DFT results

amorphous phase of InGaZnO4 (3 K/ps quench), In atom (bonded to 4 O at 2.03 to 2.18 Å), defect-free, quenched sample 5 | r2SCAN with semicore states (remark: such values missed their lab check, which had only other elements; a learned potential made the glass) | quadrupole coupling C_Q of ¹¹⁵In: -287 MHz